First-principles data

| Formula | Case | Theory | Remark | ¹⁷O C_Q [MHz] |
|---|---|---|---|---|
| amorphous mixed oxide of indium, gallium and zinc in the atomic proportions 1:4:1 | O atom (bonded to 3 Ga; 2.99 Å from the defect) at interstitial H (charge -1; as H on metal; nearest metals Ga at 1.6 Å, Zn at 2.7 Å, Ga at 3.1 Å, Ga at 3.2 Å and Zn at 3.3 Å) | LAK on r²SCAN geometries | such values missed their lab check; a learned potential made the glass; usually not the lowest form at this charge | 4.62 |